{"formula": "monoclinic Tl3YBi2Se6", "sg": "C2/m", "xc": "r2SCAN+rVV10 shifted to the HSE06 gap", "refractive index at long wavelengths": 3.47, "electronic permittivity": 12.0, "refractive index at 589 nm": 4.55, "birefringence at long wavelengths": 0.072, "birefringence at 589 nm": 0.227, "onset of direct absorption at 1 per μm [eV]": 1.86}
{"formula": "monoclinic LaEr3S6", "sg": "P21/m", "xc": "r2SCAN shifted to the HSE06 gap", "refractive index at long wavelengths": 2.49, "electronic permittivity": 6.18, "refractive index at 589 nm": 2.65, "birefringence at long wavelengths": 0.022, "birefringence at 589 nm": 0.027, "onset of direct absorption at 1 per μm [eV]": 2.58}
{"formula": "rhombohedral Tl4Y3PuSe8", "sg": "R-3m", "xc": "r2SCAN+rVV10 shifted to the HSE06 gap", "refractive index at long wavelengths": 2.61, "electronic permittivity": 6.79, "refractive index at 589 nm": 2.80, "birefringence at long wavelengths": 0.047, "birefringence at 589 nm": 0.042, "onset of direct absorption at 1 per μm [eV]": 2.75}
{"formula": "MgNiI4", "sg": "P2/m", "xc": "r2SCAN+U+rVV10 shifted to the HSE06 gap", "refractive index at long wavelengths": 2.19, "electronic permittivity": 4.82, "refractive index at 589 nm": 2.32, "birefringence at long wavelengths": 0.072, "birefringence at 589 nm": 0.105, "onset of direct absorption at 1 per μm [eV]": 2.84}
{"formula": "rhombohedral Tl3Ce3ZrSe8", "sg": "R-3m", "xc": "r2SCAN+rVV10 shifted to the HSE06 gap", "refractive index at long wavelengths": 2.58, "electronic permittivity": 6.67, "refractive index at 589 nm": 2.77, "birefringence at long wavelengths": 0.004, "birefringence at 589 nm": 0.073, "onset of direct absorption at 1 per μm [eV]": 1.81}
{"formula": "triclinic C11H9Cl2N3O4", "sg": "P-1", "xc": "r2SCAN+rVV10 shifted to the HSE06 gap", "refractive index at long wavelengths": 1.84, "electronic permittivity": 3.40, "refractive index at 589 nm": 2.10, "birefringence at long wavelengths": 0.564, "birefringence at 589 nm": 0.881, "onset of direct absorption at 1 per μm [eV]": 2.17}
{"formula": "trigonal CsSrUBr6", "sg": "P-31c", "xc": "r2SCAN+U shifted to the HSE06 gap", "refractive index at long wavelengths": 1.67, "electronic permittivity": 2.78, "refractive index at 589 nm": 1.70, "birefringence at long wavelengths": 0.013, "birefringence at 589 nm": 0.015, "Abbe number": 23}
{"formula": "Rb3Ce2PuSe6", "sg": "C2/m", "xc": "r2SCAN+rVV10 shifted to the HSE06 gap", "refractive index at long wavelengths": 2.07, "electronic permittivity": 4.28, "refractive index at 589 nm": 2.14, "birefringence at long wavelengths": 0.124, "birefringence at 589 nm": 0.153, "onset of direct absorption at 1 per μm [eV]": 2.79}